According to r²SCAN+rVV10, the etch step (*O)SiF3 + HF(g) + HF(g) → *OH + HF(g) + SiF4(g) (HF breaking the last Si-O back bond, with a second HF as the proton's relay; once the site has reacted with 1 HF) on a-SiO2 (4.1 F/nm²) (at the Si that starts bonded to F at 1.56, F at 1.57, F at 1.57 and O at 1.61 Å, whose 1.61 Å bond breaks, 1.45 nm² cell) (remark: one edge is a state of the slab's back; one patch of a glass that a learned potential made; one site of one small amorphous model; the surface is metastable, as it has a lower form) has a computed pre-reaction bandgap of the thin slab with surface states of 6.46 eV, a computed electronic band gap of the thin slab in the transition structure, with surface states included of 6.44 eV and a computed thin-slab band gap including surface states after the reaction step and removal of any gaseous product of 6.42 eV.
At the HSE06-D3(BJ)//r²SCAN+rVV10 level, the reaction AsH3(g) + Cl* → AsH2* + HCl(g) (exchange with a surface group; the two bonds swap partners) at a surface Si atom on Cl-passivated Si(110) (1.25 nm² cell) (remark: includes the strain of a crowded layer; its k-points omit Γ, so the gap may be too wide) shows a computed pre-reaction bandgap of the thin slab with surface states included of 2.50 eV, an E_HOMO (slab, vs. vacuum, before reaction) of -6.74 eV, a lowest unoccupied eigenvalue of the slab prior to the step (E_vac = 0) of -4.24 eV and a computed thin-slab band gap with surface states for the activated complex of 2.43 eV.
According to HSE06-D3(BJ)//r²SCAN+rVV10, the etch step (*N)2(*NH)SiCl + H2O(g) → (*N)2(*NH)Si(OH) + HCl(g) (H2O replacing Cl) on β-phase Si3N4 (0001) surface functionalized with chlorine at 6.0 atoms/nm² and NH at 6.0 groups/nm² (1.50 nm² cell) (remark: one edge is a state of the slab's back) has a computed pre-reaction bandgap of the thin slab with surface states of 4.97 eV, a HOMO level of the slab before the etch step (E_vac = 0) of -7.06 eV, a vacuum-referenced lowest unoccupied eigenvalue of the slab prior to the step of -2.09 eV, a computed electronic band gap of the thin slab in the transition structure, with surface states included of 4.96 eV, a computed thin-slab band gap including surface states after the reaction step and removal of any gaseous product of 5.01 eV and a highest occupied energy level of the slab relative to vacuum after the reaction step and removal of any gaseous product of -7.03 eV.